tetragonal Sn₂HfPbO₆ (P4mm) was studied in HSE06, where its calculated smallest direct gap equals 3.349 eV.

C3H9ClSi (P21/m) (at 4 GPa) was studied in DD-r2SCANH, where its calculated smallest direct gap equals 9.632 eV.